Simulation summary

With r2SCAN Berry phase and orbital centroids, we obtain for h-BN with C substitutions at B sites (0,-1), (1,-1), (1,1) and N sites (0,-2), (0,0), (1,0) under an applied strain of (−1%, −1%) a linear Stark shift dipole moment of 13.6 D.